the aqueous cleavage of the Sn-O bond of Sn(OH)3-OSn(OH)3 (a cluster model of SnO2) by HF2⁻, 6 further explicit waters, etchant at 1 mol/L, a path on which the metal first binds the new group by ωB97M-V/C-PCM//B3LYP-D4 (remark: this method missed its lab check; the change with temperature is unreliable; the metal has fewer neighbors than in many solids, so may react far more easily than its film; the metal may hold too few waters; ωB97M-V's barriers on metals are below measured ones; forms with a further bridge, which can be much lower, were left out) => log10(k_Eyring/s⁻¹) per bond at 80 °C with 1 mol/L etchant 2.6
Si-H bond oxidation by H2O2 in aqueous solution (Si cluster model SiH(SiH3)(OH)-H), with 3 extra water molecules treated explicitly, 1 mol L⁻¹ etchant, oxidation via a multistep mechanism by r2SCAN-D4/SMD//B3LYP-D4 (remark: this method missed its lab check; the change with temperature is unreliable) => log10(k_Eyring/s⁻¹) per bond at 80 °C with 1 mol/L etchant 1.1
aqueous cleavage of the Si-Br bond of Si(SiH3)3-Br (a cluster model of silicon after a halogen's etch) by HO2⁻ (keeping its O-O bond), explicit solvation by 3 further H2O, 1 mol dm⁻³ etchant, by an associative mechanism by LC-ωPBE-D3(BJ)/SMD//B3LYP-D4 (remark: this method missed its lab check; the change with temperature is unreliable; rough, as its top isn't a saddle) => log10(k_Eyring/s⁻¹) per bond at 80 °C with 1 mol/L etchant 8.5
aqueous-phase scission of the aluminum–nitrogen bond in AlCl2(H2O)-NH2 (a molecular model for AlN) by HF, explicit solvation by 3 further H2O, 1 mol dm⁻³ etchant, mechanism in which the metal first coordinates the new ligand by LC-ωPBE-D3(BJ)/SMD//B3LYP-D4 (remark: this method missed its lab check; the change with temperature is unreliable; the metal has fewer neighbors than in many solids, so may react far more easily than its film; the metal may hold too few waters; ωB97M-V's barriers on metals are below measured ones) => log10(k_Eyring/s⁻¹) per bond at 80 °C with 1 mol/L etchant 4.3
aqueous-phase Si–Si bond scission by water (aided by H3PO4) in the SiF3-SiH3 cluster model of Si, explicit solvation by 3 further H2O, 1 mol dm⁻³ etchant, by an associative mechanism by LC-ωPBE-D3(BJ)/SMD//B3LYP-D4 (remark: this method missed its lab check; the change with temperature is unreliable) => log10(k_Eyring/s⁻¹) per bond at 80 °C with 1 mol/L etchant -8.1, log10(k_Eyring/s⁻¹) per bond at 160 °C with 1 mol/L etchant -6.2
aqueous-phase scission of the zirconium–oxygen bond in Zr(OH)F2-OZr(OH)3 (a molecular model for ZrO2) by H2O2 (whose oxygen–oxygen bond stays intact), explicit solvation by 3 further H2O, 1 mol dm⁻³ etchant, mechanism in which the metal first coordinates the new ligand by r2SCAN-D4/SMD//B3LYP-D4 (remark: this method missed its lab check; the change with temperature is unreliable; the metal has fewer neighbors than in many solids, so may react far more easily than its film; the metal may hold too few waters; ωB97M-V's barriers on metals are below measured ones; forms with a further bridge, which can be much lower, were left out) => log10(k_Eyring/s⁻¹) per bond at 80 °C with 1 mol/L etchant 4.2
the aqueous cleavage of the Si-Br bond of Si(SiH3)3-Br (a cluster model of silicon after a halogen's etch) by OH⁻, 6 further explicit waters, etchant at 1 mol/L, direct path with no adduct by ωB97M-V/C-PCM//B3LYP-D4 (remark: this method missed its lab check; the change with temperature is unreliable; rough, as its top isn't a saddle) => log10(k_Eyring/s⁻¹) per bond at 80 °C with 1 mol/L etchant 6.7
neutral hydrolysis of the Si–O bond in the Al silicate model cluster SiF3-OAl(OH)2(H2O) in water, neat H₂O, associative path, 3 added explicit H₂O by ωB97M-V/C-PCM//B3LYP-D4 (remark: this method missed its lab check; the change with temperature is unreliable; the metal has fewer neighbors than in many solids, so may react far more easily than its film; the metal may hold too few waters; forms with a further bridge, which can be much lower, were left out) => decadic logarithm of the Eyring–Polanyi rate per bond in s⁻¹ at 80 °C in neat water 7.1, decadic logarithm of the Eyring–Polanyi rate per bond in s⁻¹ at 160 °C in neat water 7.7
oxidation of the Ge–Si bond in GeH3-SiH3 (a cluster model of SiGe) by aqueous H2O2 in the presence of NH3, 3 extra explicit H2O, preassociated etchant at 1 mol/L, multistep oxidation by ωB97M-V/C-PCM//B3LYP-D4 (remark: this method missed its lab check; the change with temperature is unreliable; ωB97M-V's barriers for Ge and SiGe are far above those from measured etch rates) => decadic logarithm of the Eyring–Polanyi rate per bond in s⁻¹ at 80 °C with the pre-formed etchant complex at 1 mol dm⁻³ -0.9
aqueous cleavage of the Si-O bond of Si(OPO(OH)2)(OSiH3)2-OSiH3 (a cluster model of SiO2) by H3PO4, explicit solvation by 3 further H2O, 1 mol dm⁻³ etchant, by an associative mechanism by ωB97M-V/C-PCM//B3LYP-D4 (remark: this method missed its lab check; the change with temperature is unreliable) => log10(k_Eyring/s⁻¹) per bond at 80 °C with 1 mol/L etchant 5.7
Si–N bond cleavage by H3PO4 together with H3O⁺ in the silicon nitride cluster model Si(OH)3-NHSi(OH)3 in aqueous solution, associative route in 1 M pre-associated etchant with 3 extra explicit solvent waters by PBE0-D3(BJ)/SMD//B3LYP-D4 (remark: this method missed its lab check; the change with temperature is unreliable; ωB97M-V's Si-N barriers are far below those from measured etch rates) => decadic logarithm of the Eyring–Polanyi rate per bond in s⁻¹ at 80 °C with the pre-formed etchant complex at 1 mol dm⁻³ 4.6, decadic logarithm of the Eyring–Polanyi rate per bond in s⁻¹ at 160 °C with the pre-formed etchant complex at 1 mol dm⁻³ 3.8
aqueous oxidation of the Si-H bond of SiH(NH2)2-H (a cluster model of hydrogen-rich nitride or polysilazane) by peracetic acid, with 3 extra water molecules treated explicitly, 1 mol L⁻¹ etchant, oxidation via a multistep mechanism by ωB97M-V/C-PCM//B3LYP-D4 (remark: this method missed its lab check; the change with temperature is unreliable; probably overstates the barrier, as another protonated group would leave first) => log10(k_Eyring/s⁻¹) per bond at 80 °C with 1 mol/L etchant 4.3
the aqueous cleavage of the Si-N bond of Si(NHSiH3)2(NH2)-NHSiH3 (a cluster model of silicon nitride) by F⁻ with NH4⁺, 3 further explicit waters, etchant at 1 mol/L, its parts already together, associative path by ωB97M-V/C-PCM//B3LYP-D4 (remark: this method missed its lab check; the change with temperature is unreliable; probably overstates the barrier, as another protonated group would leave first; ωB97M-V's Si-N barriers are far below those from measured etch rates) => decadic logarithm of the Eyring–Polanyi rate per bond in s⁻¹ at 80 °C with the pre-formed etchant complex at 1 mol dm⁻³ 3.1
Si–N bond cleavage by aqueous H2PO4⁻ in the silicon nitride cluster model Si(OH)3-NHSi(OH)3, explicit solvation by 3 further H2O, 1 mol dm⁻³ etchant, by an associative mechanism by r2SCAN-D4/SMD//B3LYP-D4 (remark: this method missed its lab check; the change with temperature is unreliable; ωB97M-V's Si-N barriers are far below those from measured etch rates) => log10(k_Eyring/s⁻¹) per bond at 80 °C with 1 mol/L etchant 4.2, log10(k_Eyring/s⁻¹) per bond at 160 °C with 1 mol/L etchant 4.8
Ge-Ge bond of the germanium cluster model Ge(GeH3)3-GeH3 undergoing oxidation by peroxyacetic acid plus HF in aqueous solution, 3 extra explicit H2O, preassociated etchant at 1 mol/L, concerted oxidation by r2SCAN-D4/SMD//B3LYP-D4 (remark: this method missed its lab check; the change with temperature is unreliable; B3LYP-D4 and ωB97M-V disagree, so the saddle may be misplaced; ωB97M-V's barriers for Ge and SiGe are far above those from measured etch rates) => decadic logarithm of the Eyring–Polanyi rate per bond in s⁻¹ at 80 °C with the pre-formed etchant complex at 1 mol dm⁻³ -3.2
NH2O⁻ attack on a GeH3-SiH3 cluster representing SiGe with Ge–Si bond rupture in aqueous medium, reactants plus 3 explicit H2O, etchant conc. 1 M, direct non-adduct route by DLPNO-CCSD(T)/CBS//B3LYP-D4 plus ωB97M-V/SMD solvation (remark: this method missed its lab check; the change with temperature is unreliable; ωB97M-V's barriers for Ge and SiGe are far above those from measured etch rates) => log10(k_Eyring/s⁻¹) per bond at 80 °C with 1 mol/L etchant -7.6
wet chemical oxidation of the Si-Si bond in silicon (cluster model SiH2(OH)-SiF3) by aqueous HO2⁻, with 3 extra water molecules treated explicitly, 1 mol L⁻¹ etchant, oxidation via a multistep mechanism by ωB97M-V/C-PCM//B3LYP-D4 (remark: this method missed its lab check; the change with temperature is unreliable; counts from a minimum that may not be reached) => log10(k_Eyring/s⁻¹) per bond at 80 °C with 1 mol/L etchant 2.6
water attack on cluster-modeled SiO2 (Si(OH)2F-OSiH3) with Si-O bond rupture in aqueous solution, 1 extra explicit H2O, pure water with no added etchant, stepwise via adduct by ωB97M-V/C-PCM//B3LYP-D4 (remark: this method missed its lab check; the change with temperature is unreliable) => decadic logarithm of the Eyring–Polanyi rate per bond in s⁻¹ at 80 °C in neat water -1.4, decadic logarithm of the Eyring–Polanyi rate per bond in s⁻¹ at 160 °C in neat water -0.4
the aqueous cleavage of the Si-Si bond of SiF2-Si on an edge of a ten-atom cage cut from silicon and capped with H, as on a (100) face (a cluster model of silicon) by OH⁻ with N(CH3)4⁺, 3 further explicit waters, etchant at 1 mol/L, its parts already together, associative path by PBE0-D3(BJ)/SMD//B3LYP-D4 (remark: this method missed its lab check; the change with temperature is unreliable; rough, as its top isn't a saddle) => decadic logarithm of the Eyring–Polanyi rate per bond in s⁻¹ at 80 °C with the pre-formed etchant complex at 1 mol dm⁻³ 5.2
solution-phase oxidation by HO2⁻ of the Ge–Si linkage in GeH2F–SiH3 (a cluster mimicking SiGe, with water as solvent), with 3 extra water molecules treated explicitly, 1 mol L⁻¹ etchant, oxidation via a multistep mechanism by LC-ωPBE-D3(BJ)/SMD//B3LYP-D4 (remark: this method missed its lab check; the change with temperature is unreliable; counts from a minimum that may not be reached; ωB97M-V's barriers for Ge and SiGe are far above those from measured etch rates) => log10(k_Eyring/s⁻¹) per bond at 80 °C with 1 mol/L etchant 3.0
Si-Si bond of the SiGe cluster model Si(OH)3-Si(SiH3)2GeH3 undergoing oxidation by peroxyacetic acid in aqueous solution, with 3 extra water molecules treated explicitly, 1 mol L⁻¹ etchant, oxidation via a multistep mechanism by PBE0-D3(BJ)/SMD//B3LYP-D4 (remark: this method missed its lab check; the change with temperature is unreliable) => log10(k_Eyring/s⁻¹) per bond at 80 °C with 1 mol/L etchant 1.0
the aqueous cleavage of the In-O bond of InCl2(H2O)-OIn(OH)2(H2O) (a cluster model of In2O3) by water, 3 further explicit waters, in pure water, hydrolysis by r2SCAN-D4/SMD//B3LYP-D4 (remark: this method missed its lab check; the change with temperature is unreliable; the metal has fewer neighbors than in many solids, so may react far more easily than its film; the metal may hold too few waters; ωB97M-V's barriers on metals are below measured ones; forms with a further bridge, which can be much lower, were left out) => decadic logarithm of the Eyring–Polanyi rate per bond in s⁻¹ at 80 °C in neat water 7.6, decadic logarithm of the Eyring–Polanyi rate per bond in s⁻¹ at 160 °C in neat water 8.7
oxidation of the Si-Si linkage in Si(SiH3)F2-SiH3 (a molecular model of silicon) in aqueous media with H2O2 as the oxidant, 1 extra explicit H2O, etchant concentration 1 mol/L, multi-step oxidative route by ωB97M-V/C-PCM//B3LYP-D4 (remark: this method missed its lab check; the change with temperature is unreliable) => log10(k_Eyring/s⁻¹) per bond at 80 °C with 1 mol/L etchant -5.9
the aqueous oxidation of the Si-Si bond of SiHF-Si on an edge of a ten-atom cage cut from silicon and capped with H, as on a (100) face (a cluster model of silicon) by peracetic acid with HF, 3 further explicit waters, etchant at 1 mol/L, its parts already together, multistep oxidation by LC-ωPBE-D3(BJ)/SMD//B3LYP-D4 (remark: this method missed its lab check; the change with temperature is unreliable) => decadic logarithm of the Eyring–Polanyi rate per bond in s⁻¹ at 80 °C with the pre-formed etchant complex at 1 mol dm⁻³ -2.0